{"compound": "H2* → 2 H* on C6H6-precovered Mo(110) (2.3 C6H6/nm²)", "system": "1.75 nm² cell", "method": "optB88-vdW//rev-vdW-DF2", "remark": "not checked against measurements", "reaction energy at infinite separation of the adsorbed species [eV]": -0.92}
{"compound": "a single Cu adatom on one layer of pseudomorphic Nb on W(110)", "method": "r²SCAN+rVV10", "remark": "the added element's arrangement is assumed", "nearest-neighbor Nb distance at the lowest-energy site [angstrom]": 2.57, "z_ad − z_top(clean) at the lowest-energy site [angstrom]": 2.00, "q_Bader at the most stable adsorption site [e]": -0.45, "size of the adatom's Hirshfeld spin moment at its lowest-energy binding site [Bohr magnetons]": 0.00}
{"compound": "single titanium atom substituted into the aluminum lattice 4.7 Å beneath the (111) face", "method": "RPBE on rescaled rev-vdW-DF2 geometries", "remark": "the same calculation in rev-vdW-DF2 missed its lab check on pure metals", "Ti_Al defect formation energy with chemical potentials from solid Ti and solid Al [eV]": -1.20}
{"compound": "unimolecular decomposition of the free SnF2(OH)2 cation to F + SnF(OH)2⁺", "method": "ωB97M-V//ωB97X-D3(BJ)", "remark": "not checked against measurements", "reaction energy for dissociation at 0 K [eV]": 1.77}
{"compound": "aqueous conversion of [Ni(S2O3)(H2O)5] (octahedral, triplet, ligand bound by 1 S) to [Ni(S2O3)(H2O)4] (octahedral, triplet, ligand bound by 1 S and 1 sulfuryl O)", "system": "balanced by liquid water; ligand, in any protonation state: thiosulfate", "method": "r²SCAN-D4/SMD//B3LYP-D4 with no outer waters", "remark": "not checked against measurements", "standard Gibbs energy change at 25 °C [kJ/mol]": 2.7}
{"compound": "surface-bound SiClI3 on silicon-terminated Mo5Si3(110)", "method": "optB88-vdW//rev-vdW-DF2", "remark": "the same calculation in rev-vdW-DF2 missed its lab check on binding energies; some starts fell apart, so it may be short-lived", "adsorption free energy in the harmonic approximation at 200 °C and 10 Pa [eV]": -1.08, "adsorption free energy in the harmonic approximation at 300 °C and 10 Pa [eV]": -0.80, "adsorption free energy in the harmonic approximation at 400 °C and 10 Pa [eV]": -0.53}
{"compound": "Cu2O(100) with 5.6 bridging OH per nm² (a model of copper's native oxide)", "system": "reaction Mo(CO)6 → Mo(CO)5* + CO, 1.43 nm² cell", "method": "HSE06-D3(BJ)//r²SCAN+rVV10", "remark": "r2SCAN+rVV10 missed its lab check on barriers", "ΔE‡ (from the adsorbed state) [eV]": 1.23, "transition-state energy relative to the separated reactants [eV]": 0.56}
{"compound": "surface reaction SiH2OC(CH3)(CHC(CH3)(O))(ads) → SiHOC(CH3)(CHC(CH3)(O))(ads) + H(ads) on PtSi(011) with Si termination (b < a < c setting)", "method": "RPBE//rev-vdW-DF2", "remark": "an earlier saddle may be higher; no saddle was found on the path; the top lies below the separated reactants or products", "E_a along the proposed path (from the adsorbed reactant) [eV]": -0.10}
{"compound": "amorphous Ta2O5 with 4.7×10¹⁴ OH/cm²", "system": "(dimethylamino)trimethylsilane adsorbed, 1.27 nm² cell", "method": "rev-vdW-DF2//r²SCAN+rVV10", "remark": "not checked against measurements; one patch of a glass that a learned potential made; the slab has a lower form", "ΔE_ads for the molecularly adsorbed state (negative = stable) [eV]": -1.08}
{"compound": "clean (110)-oriented RuAl surface", "system": "O atom (in C5MoO5; bonded to C, and to Ru of the surface; one of 2 alike) of reacted Mo(CO)6 (split into C5MoO5 (on Al and Ru) and CO (on Al and Ru)), coverage 1.00 per nm²", "method": "RPBE ΔSCF on r²SCAN+rVV10 geometries", "remark": "its lab check passed, but had no case like this; other products may be lower", "Fermi-referenced O 1s XPS binding energy calibrated to a single measured peak [eV]": 530.81}
{"compound": "TaN(001)/a-Al2O3/TaN(001) MIM structure with 4.8 added oxygen atoms per nm²", "system": "Al atom (bonded to 6 O at 1.88 to 2.05 Å; 3.9 Å into the amorphous Al2O3 from the electrode's outer plane) in a stack", "method": "r²SCAN ΔSCF", "remark": "atoms' shifts narrowly missed their lab check; one small model of the interface; the stack has a lower, rebuilt form; the oxide's binding energies are probably too high", "XPS binding energy of Al 2p with respect to the Fermi level, calibrated to a single experimental line [eV]": 75.63}
{"compound": "gas-phase reaction Hf(MeCp)2Me(OMe) + NH3 → Hf(MeCp)2Me(NH2) + MeOH", "method": "ωB97M-V", "remark": "not checked against measurements; the barrier from the reactants' complex may be much higher", "H_TS − ΣH(separated reactants) at 298 K, one step [kJ/mol]": 74.3, "single-step Gibbs energy of the transition state relative to separated reactants at 298 K and 1 bar [kJ/mol]": 127, "single-step Gibbs energy of the transition state relative to separated reactants at 500 K and 1 bar [kJ/mol]": 163, "single-step Gibbs energy of the transition state relative to separated reactants at 700 K and 1 bar [kJ/mol]": 198, "entropy of activation at 298 K and 1 bar (elementary step, from separated reactants) [J/(mol K)]": -177}
{"compound": "4H-carborundum", "space_group": "P63mc, no. 186", "system": "Co_i diffusion, path: the lowest for long-range travel within one plane, charge +1", "method": "DFT-r2SCAN", "remark": "the supercell may bias an open shell's anisotropy; not checked against measurements", "lowest principal component of the activation elastic dipole tensor, transition state minus the orientation average of the ground state (positive if the crystal expands) [eV]": -0.4, "intermediate principal value of the saddle-point elastic dipole tensor relative to the orientation-averaged ground state (positive = expansive) [eV]": 8.5, "highest principal value of the activation elastic dipole tensor (saddle point minus orientation-averaged ground state, positive for expansion) [eV]": 18.1}
{"compound": "(111) face of germanium capped with chlorine atoms", "system": "reaction AsH3(g) + Cl* → AsH2* + HCl(g) (exchange with a surface group; the two bonds swap partners) at a surface Ge atom, 1.25 nm² cell", "method": "r²SCAN+rVV10", "remark": "not checked against measurements", "binding energy before reaction (negative if bound) [eV]": -0.10, "reaction energy ΔE, separated reactants → separated products [eV]": -0.07, "E(adsorbed products) − E(separated reactants), before desorption [eV]": -0.24, "desorption energy of the volatile product [eV]": 0.17}
{"compound": "two-atom system of uncharged Tc and Lu in free space", "system": "lowest electronic state found, spin-unrestricted", "method": "scalar-relativistic r²SCAN", "⟨S²⟩ value at R = 0.35 Å": 2.01, "⟨S²⟩ value at R = 0.4 Å": 1.01, "⟨S²⟩ value at R = 0.45 Å": 0.00, "⟨S²⟩ value at R = 0.5 Å": 0.00, "⟨S²⟩ value at R = 0.6 Å": 0.00, "⟨S²⟩ value at R = 0.7 Å": 0.00}
{"compound": "electron-induced dipolar dissociation of gaseous TeOBr into Br⁻ and TeO⁺", "method": "CCSD(T)//ωB97X-D3(BJ)", "remark": "not checked against measurements", "thermochemical onset at 0 K [eV]": 7.89}